Task: estimate the r2SCAN, initial state alone result for V2CAs MAX phase (element: V).
Answer: average V 2p3/2 binding energy in the initial-state approximation 513.25 eV and span of 2p3/2 core-level energies over all vanadium sites without final-state effects 0.00 eV